According to MS2, hexagonal NaAuTe(11-20) surface [P63/mmc] (d_slab = 4.7 Å) has an electron affinity χ of 3.09 eV.
At the GGA-PBEsol level, monoclinic Sn3SiO8 [P2] shows a mean bond length at the Sn site for 6-fold coordination of 2.069 Å and a mean bond length at the Si site for 6-fold coordination of 1.831 Å.
According to LDA, a nanosheet of BiSc3Se2TeS3 (remark: doubtful) has a valence band maximum below the vacuum level of 6.24 eV.
According to GGA-PBEsol, rhombohedral YLuO3 [R3c] (remark: doubtful) has a c lattice constant of 14.83 Å and a mean bond length at the Lu site for 6-fold coordination of 2.229 Å.
At the PBE+D3(BJ) level, orthorhombic AlIn3Sb2Bi2 [Fmm2] shows a near-Fermi-level density of states (DOS, window half-width ≈ 0.4 eV) of 0.326 states/eV per atom.
According to GGA-PBE, orthorhombic Ba2BiSb2(001) surface [Immm] (d_slab = 10.0 Å) has a near-Fermi-level density of states (DOS, window half-width ≈ 0.2 eV) of 0.518 states/eV per atom.
According to WC, hexagonal Ca3Ag3SbPAs [P-6] has a theoretical band gap of 0.00 eV.
At the r²SCAN level, BiRuO3 [R3c] shows an a-axis lattice constant of 5.749 Å and a c lattice constant of 12.72 Å.